Computed values

We ran r²SCAN+rVV10 on wurtzite ZnTe in P63mc (anion: Te) and found that its hydrolysis energy (forming H₂Te) is 0.52 eV per H₂O. When Cu₃TiTe₄ (copper titanium telluride) in P4̄3m, no. 215 (anion: Te) is calculated with r²SCAN+rVV10, the hydrolysis energy (forming H₂Te) is -0.35 eV per H₂O.